At the r2SCAN+rVV10 level, the (110) surface of RhCo [I41/amd] (9.0 Å film) shows a net magnetic moment μ of 1.5 μB/atom.
At the DFT (PBEsol) level, Ga substituting for Ir (13-fold site) in Ir3Si [I4/mcm] (1 in 24) shows a DOS within ~0.4 eV of EF of 0.541 states/eV per atom.
At the HSEsol level, a two-dimensional crystal of Pd2 Se3 [Cmcm] (1 layer) shows an E_vac − E_CBM of 4.2 eV.
According to DFT (r2SCAN), a (010)-oriented Ag2 Al2 Cu1 surface [Imm2] (3.8 Å film) has a mean nearest-neighbor separation of 2.587 Å, a slab thickness between the outermost nuclei of 2.038 Å and a shortest interatomic distance d_min of 2.455 Å.
At the MS-B86bl level, Rh8FeCo [Cmmm] shows a DOS within ~0.4 eV of EF of 1.172 states/eV per atom, a degree of spin polarisation around EF of 4.06 % and a largest single-site spin moment (m_max) of 2.939 μ_B.
According to DFT (r2SCAN), BaSrCa4O6 [C2/m] has a mean atomic volume of 16 Å³/atom.
At the optB88-vdW level, Mg5 S3 Se1 Te1 [Imm2] (remark: doubtful) shows a conduction-band effective mass of 0.28 m_0.
At the DFT (r2SCAN) level, the point defect Ag_Ni in B2 NiAl [Pm-3m] (1 in 16) shows an a of 2.884 Å, an average distance from the dopant site to its 8 nearest neighbors of 2.587 Å and a relative variation of the volume per atom of 2.203 %.
At the DFT (r2SCAN) level, La1 N1 Ni1 [P42/mmc] shows a DOS within ~0.4 eV of EF of 0.472 states/eV per atom.
At the DFT-LDA level, the (100) surface of BaIn2Te4 [I422] (8.5 Å film) shows a calculated direct band gap of 1.470 eV.
According to DFT (PBEsol), the point defect Nb_Cu in 3R-YCuO2 (25% Nb) has a net spin magnetisation per cell of 2 μ_B.
At the DFT (r2SCAN) level, B3 V1 [C2/m] shows an a of 7.587 Å, a unit cell dimension b of 2.941 Å and a unit-cell edge length c of 5.891 Å.
At the HSE06@PBE level, a two-dimensional crystal of Ga2 S1 Se1 [R3m] (3 layers) shows a calculated band gap of 2.3 eV.
According to r2SCANh, the point defect Rh_W in Ba3 O9 W2 [R-3c] (1 in 4) has a calculated HOMO-LUMO energy gap ΔEHL of 2.163 eV, a net spin magnetisation per cell of 3 μ_B and a largest single-site spin moment (m_max) of 1.117 μ_B.
According to r2SCAN+SOC, a (010)-oriented C1 Y3 surface [Immm] (7.4 Å film) (remark: doubtful: it includes the strain energy of another functional's geometry) has a surface energy σ of 0.9 J/m^2.
At the M06-SX level, the point defect Zr_La in La1 Pd1 [Pnma] (25% Zr) shows a DOS within ~0.4 eV of EF of 0.561 states/eV per atom.
At the hybrid DFT (HSE06) level, a (110)-oriented Pd2 Pt3 surface [I4/mmm] (7.8 Å film) shows a DOS within ~0.2 eV of EF of 0.951 states/eV per atom.
According to r2SCAN+D3(BJ), Al1 In1 Se3 [Cmc21] has an incompressibility of 35 GPa.
According to hybrid DFT (HSE06), La2 N2 O3 Sc2 [Cm] has a calculated band gap of 2.6 eV.
At the HSEsol level, a (110)-oriented Cl4 F2 Rb2 V1 surface [C2/m] (11.2 Å film) shows a calculated band gap of 3.1 eV.
According to PBEsol+DMFT, the point defect Ir_Rh (next to 12 Rh) in Co1 Rh7 [Fm-3m] (1 in 28) (remark: not the ground state) has a max. long-lived d moment (PM state) of 1.266 μ_B and a max. instantaneous d moment of 1.844 μ_B.
According to HISS, Al substituting for Ni in CoNi2Sn4 [R-3m] (25% Al) has a DOS within ~0.4 eV of EF of 0.340 states/eV per atom.
According to mBEEF, the point defect Nb_Ti (site 2 of 2) in C2 Ga1 Se1 Ti4 [P-6m2] (1 in 16) (remark: doubtful: it includes the strain energy of another functional's geometry) has a substitution energy E_sub of 0.3 eV.
According to DFT (r2SCAN), Al2 Ga4 N5 P1 [Cm] has an a of 12.13 Å, a unit cell dimension b of 3.270 Å and a unit-cell edge length c of 7.764 Å.
According to hybrid DFT (HSE06), the point defect In_Si in Ge1 Si1 Ti2 Zr2 [P4mm] (1 in 4) has a substitution energy E_sub of 2.3 eV.
At the MS-B86bl level, a (010)-oriented Cu2 Sn1 Te3 surface [Imm2] (19.3 Å film) shows an E_vac − EF of 4.4 eV.
At the DFT (r2SCAN) level, the point defect Hg_In in In1 Nb3 [P4/mmm] (1 in 8) shows a DOS within ~0.4 eV of EF of 0.620 states/eV per atom.
According to v2-sregTM, a (10-11) film of ZrB2 (about 13 Å thick, with Ta for the outermost Zr) has a calculated band gap of 0.0 eV.
According to SCAN+rVV10, the neutral point defect V_O (3-fold site) in Ca1 O3 Ti1 [Imma] (40-atom cell, from the pure elements) (remark: doubtful: it includes the strain energy of another functional's geometry) has a formation enthalpy of 6.2 eV.
According to hybrid DFT (HSE06), a (100) surface slab of Cr1 Na3 O4 (about 10 Å thick (on the ordered crystal's own axes), with Se for the outermost O) (remark: doubtful) has a calculated band gap of 1.5 eV.
At the DFT (r2SCAN) level, the (100) surface of Co2PdNi [I-4m2] (5.4 Å film) shows a DOS within ~0.2 eV of EF of 0.895 states/eV per atom, a degree of spin polarisation around EF of -68.15 % and a largest single-site spin moment (m_max) of 2.153 μ_B.
At the PET-MAD-S 1.6 (machine-learned potential) level, a (101)-oriented Cu2 Nb1 Zr3 surface [P4/mmm] (9.3 Å film) shows a surface energy σ of 2.1 J/m^2.